DFT results

DFT-r2SCAN predicts that Cr2Na2O7 [C2/m] (nonmagnetic calculation) has a calculated electronic band gap of 2.75 eV.
DFT-HSE06 gives ThNBr [P4/nmm] a calculated electronic band gap of 3.62 eV.
a learned potential, quasi-harmonic to first order, on a structure that the potential relaxed and DFT didn't predicts that Mo3InTe3 [P6_3/m] has an average linear thermal expansion coefficient at 300 K (machine-learning potential) of 21.3 ×10⁻⁶ K⁻¹, a Grüneisen γ (300 K, ML potential) of 1.53, a thermal pressure coefficient αK_T at 300 K (MLIP) of 2.44 MPa/K, an α_a(300 K) from a machine-learned interatomic potential of 28.9 ×10⁻⁶ K⁻¹, a linear thermal expansion coefficient along the b axis at 300 K from a machine-learned potential of 28.9 ×10⁻⁶ K⁻¹ and an axial thermal expansivity (1/c)(dc/dT) at 300 K from an ML potential of 6.0 ×10⁻⁶ K⁻¹.
DFT-HSE06 predicts that SnK2I4 [C2/m] has a calculated electronic band gap of 2.53 eV.
As measured, AgCl (Fm-3m) has a refractive index of 2. r2SCAN, of the electrons alone, at long wavelengths predicts that CsCl-type AgCl has a refractive index of 2.253 and a double refraction of 0.000.
DFT-r2SCAN gives Th2SiN4 [P2_1/m] an E_form of -1.61 eV/atom.
DFT-PBEsol gives RhReHf2 [Fm-3m] an electron-phonon resistivity at 300 K along the direction of highest conductivity of 8.92 μΩ-cm, a ρ_max/ρ_min over crystal directions of 1.00, a ρ_ph(77 K) from Ziman's resistivity formula of 1.32 μΩ-cm, a relative temperature coefficient of the electron-phonon resistivity, d(ln ρ)/dT, at 300 K of 0.36 % per K, an electron momentum relaxation time at 300 K (Drude model) of 51.1 fs and a ħω_p (PBEsol) of 3.28 eV.
r2SCAN+rVV10 gives CsCuMoS4 [I-4] a total magnetic moment per atom of 0.00 μB per atom.